{"formula": "LuY", "sg": "Pm-3m", "xc": "SCAN", "density of states N(E) averaged over approximately E_F ± 0.2 eV [states/eV per atom]": 1.848, "mean carrier speed at the Fermi energy [10⁵ m/s]": 2.853}